Calculated properties

We ran DFT (PBEsol) on hexagonal TiN in P63/mmc (remark: doubtful) and found that its mean Fermi velocity is 3.861 10⁵ m/s.
We ran DFT (PBE) on AgGaOS in P3m1 (remark: doubtful) and found that its mean Fermi velocity is 2.526 10⁵ m/s.
We ran r²SCAN+SOC on rhombohedral TlInNP in R3m (at 3 GPa) (remark: doubtful) and found that its mean Fermi velocity is 3.435 10⁵ m/s.
We ran DFT (PBE) on tetragonal TiPt2Pd in P4mm and found that its mean Fermi velocity is 3.981 10⁵ m/s, its spin polarisation near the Fermi level is -0.67 % and its largest spin moment on one atom is 0.296 μB.
When beta-CoAl (at 6 GPa) is calculated with DFT (r2SCAN) (remark: doubtful), the mean Fermi velocity is 3.045 10⁵ m/s.
When hexagonal ZrN in P63/mmc is calculated with DFT (LDA) (remark: doubtful), the mean Fermi velocity is 4.870 10⁵ m/s.
When hexagonal close-packed Re (ε_[1-100] = -1.6%, uniaxial) is calculated with DFT (LDA) (remark: doubtful), the mean Fermi velocity is 5.158 10⁵ m/s.
When AuHg3 in Pm-3m is calculated with DFT (PBEsol) (remark: doubtful), the mean Fermi velocity is 10.10 10⁵ m/s.
When rhombohedral AuGaOTe in R3m (at 2 GPa) is calculated with DFT (LDA) (remark: doubtful), the mean Fermi velocity is 8.342 10⁵ m/s.
When LaSnPd2 in P4/mmm is calculated with DFT (r2SCAN) (remark: doubtful), the mean Fermi velocity is 5.660 10⁵ m/s.
When hcp Co in P63/mmc is calculated with DFT (PBEsol) (remark: doubtful), the mean Fermi velocity is 3.471 10⁵ m/s.
We ran DFT (PBE) on Heusler FeCo2In in Fm-3m (ε_[111] = +2%, uniaxial) and found that its mean Fermi velocity is 5.376 10⁵ m/s and its largest spin moment on one atom is 2.870 μB.
When WC-type HfN (at 5 GPa) is calculated with DFT (PBEsol) (remark: doubtful), the mean Fermi velocity is 3.559 10⁵ m/s.
When Mo3Ni in Pm-3m (on the lattice of Fe3Ni) is calculated with DFT (PBE), the mean Fermi velocity is 7.828 10⁵ m/s and the largest spin moment on one atom is 0.000 μB.
We ran vdW-DF-cx on trigonal Ag2AuSn in P3m1 (+1.5% biaxial strain in (0001), no Poisson relaxation) and found that its mean Fermi velocity is 11.18 10⁵ m/s, its energy relative to the unstrained cell is 5.569 meV/atom and its mean in-plane stress, positive in tension is 2.742 GPa.
When MoAl in Cmmm (+3% uniaxial strain along [100]) is calculated with DFT (PBEsol) (remark: doubtful), the mean Fermi velocity is 6.059 10⁵ m/s and the energy relative to the unstrained cell is 7.780 meV/atom.
We ran WC on hexagonal ThZn2 in P6/mmm (remark: doubtful) and found that its mean Fermi velocity is 3.296 10⁵ m/s.
When L11 NiCu in R-3m (+3% uniaxial strain along [0001], other dimensions held) is calculated with DFT (PBEsol), the mean Fermi velocity is 3.510 10⁵ m/s, the largest spin moment on one atom is 0.154 μB, the energy relative to the unstrained cell is 9.593 meV/atom and the uniaxial stress, positive in tension is 9.508 GPa.
When hexagonal ZnGeN2 in P-6m2 (at the lattice parameters of ZnSiN2) is calculated with DFT (PBE), the mean Fermi velocity is 3.168 10⁵ m/s.
When hcp Ag in P63/mmc (-3% biaxial strain in the (0001) plane, other dimensions held) is calculated with DFT (r2SCAN), the mean Fermi velocity is 13.91 10⁵ m/s and the mean in-plane stress, positive in tension is -8.772 GPa.
When NiAs-type PtBi is calculated with optB88-vdW, the mean Fermi velocity is 8.149 10⁵ m/s, the shear modulus (Hill average) is 28.22 GPa, the Young's modulus (Hill average) is 77.29 GPa, the elastic constant C11 is 126.8 GPa, the elastic constant C12 is 86.02 GPa and the elastic constant C13 is 71.82 GPa.
We ran DFT (PBE) on rhombohedral ZrSSe in R3m and found that its mean Fermi velocity is 1.804 10⁵ m/s.
We ran DFT (PBEsol) on WTa3 in P4/mmm (remark: doubtful) and found that its mean Fermi velocity is 5.908 10⁵ m/s.
When AuSn3 in Fm-3m is calculated with DFT (PBE) (remark: doubtful), the mean Fermi velocity is 9.672 10⁵ m/s.